S transport along the coincidence interface of Cu(111) with TaN(0001) of WC type, N-terminated, 4:3 surface unit cells, twist angle 30°, in-plane strain in TaN of -0.6% and -0.6% by RPBE (remark: the same calculation in r2SCAN missed its lab check; an idealized interface) -> energy of substitutional S relative to the lowest-energy S configuration there 0.11 eV, substitutional sulfur–copper vacancy pair energy relative to the most stable sulfur state there 0.00 eV